Simulation summary

Q: What does rev-vdW-DF2 give for the reaction Ru(C6H6)(chd)* → Ru(cyclo[CCHCHCHCHCH])(chd)* + H* on Ru(0001) (chd: 1,3-cyclohexadiene) (remark: this method missed its lab check)?
A: The activation barrier from the adsorbed reactant is 0.69 eV and the energy of the transition state relative to the gas-phase reactant is -1.06 eV.

Q: What does rev-vdW-DF2 give for the loss of one Br atom from adsorbed Al(CH₃)Br to the Mo(111) surface, leaving Al(CH₃)* and Br* (remark: this method missed its lab check)?
A: The activation barrier from the adsorbed reactant is 0.14 eV.